Simulation summary

| Crystal | Space group | System | Theory | Remark | Result |
|---|---|---|---|---|---|
| monoclinic HfO2 | P21/c | S on O's site next to Si on Hf's site, charge -1, spin 1/2, on the O site with 4 Hf at a mean 2.20 Å, about C1 symmetry, nucleus: O with 1 Si at 1.70 Å and 2 Hf at 2.12 to 2.13 Å, 1.7 Å from the atom with the most spin | HSE06 | this charge is never the stable one | a_iso(¹⁷O) -57.3 MHz; anisotropic ¹⁷O hyperfine coupling constant b (A∥ = a + 2b) -7.05 MHz; ¹⁷O nuclear quadrupole coupling e²Qq/h 2.50 MHz; quadrupolar asymmetry parameter η_Q 0.76; N↑ − N↓ in the atom's Voronoi cell 0.050 electrons; PAW-sphere s spin population of the atom 0.006 electrons |
| initially bare Ru(10-10), after adsorbing 2.2 Br per nm² | - | reaction Br(g) → Br(surface), 0.92 nm² cell | rev-vdW-DF2//r²SCAN+rVV10 | r2SCAN+rVV10 missed its lab check; its electronic state is in doubt; r2SCAN+rVV10's magnetism here may be an artefact | mean ΔE_rxn from zero up to this coverage -3.75 eV |
| the aqueous cleavage of the Sn-N bond of SnF3-NHSn(OH)3 (a cluster model of the oxidised surface of a nitride of Sn) by water | - | 3 further explicit waters, in pure water, hydrolysis | B3LYP-D4/C-PCM | this method missed its lab check; the metal has fewer neighbors than in many solids, so may react far more easily than its film; the metal may hold too few waters; ωB97M-V's barriers on metals are below measured ones; forms with a further bridge, which can be much lower, were left out | free-energy increase ΔG at 25 °C between the two states identified by ωB97M-V as setting the barrier 89.1 kJ mol⁻¹ |
| (Mg, W) co-doped monoclinic HfO2 (P21/c) with 3.12% Mg and 3.12% W on the cation sites | - | fully relaxed Hf30MgWO64 supercell, one special quasi-random structure | GGA-PBEsol | - | average clamped static dielectric constant 18.8; lowest principal low-frequency permittivity at constant strain, electronic plus ionic 15.4; second-largest principal static permittivity at constant strain 19.5; largest principal static dielectric constant at fixed strain 21.6 |
| C | Fd-3m | O on C's site next to Sn on C's site, charge +1, spin 1/2, about Cs symmetry, nucleus: C with 4 C at 1.53 to 1.55 Å, 2.35 Å from the atom with the most spin | PBEsol on HSE06 geometries | - | isotropic ¹³C hyperfine coupling constant 18.4 MHz; b(¹³C) (where A∥ = a + 2b) 3.02 MHz; N↑ − N↓ in the atom's Voronoi cell 0.024 electrons |
| Al(N(CH3)2)Cp adsorbed on Al-terminated NiAl(100) | - | - | r²SCAN+rVV10//rev-vdW-DF2 | the same calculation in rev-vdW-DF2 missed its lab check; an adsorbate's ring lies on the surface, and has nearly left its metal | formation energy relative to Al(s), CH4(g), NH3(g) and H2(g) 5.26 eV |
| first transition state in the aqueous cleavage of the Si-H bond of Si(GeH3)3-H (a cluster model of SiGe) by NH2O⁻ | - | 3 further explicit waters, etchant at 1 mol/L, associative path; at this point: Si-O forms | B3LYP-D4/C-PCM | the vibrations don't confirm a saddle | Si–H(leaving group) distance 1.485 angstrom; imaginary frequency magnitude 14 cm-1; d(Si–O) of the forming bond 2.674 angstrom; forming bond–leaving group bond angle 74 deg |
| SiH2(SiH3)-SiH3 silicon model cluster with its Si-Si bond oxidized by H2O2 + H3O⁺ in aqueous solution | - | 3 extra waters included explicitly, relative to the preassociated etchant at 1 M, single-step oxidation path | LC-ωPBE-D3(BJ)/SMD//B3LYP-D4 | this method missed its lab check | ΔG‡(25 °C, largest rise from reactants or any earlier minimum) 145.0 kJ mol⁻¹; log10 of the reaction rate per bond in 1/s from the Eyring equation at 25 °C with the preassociated etchant complex at 1 M -12.6 |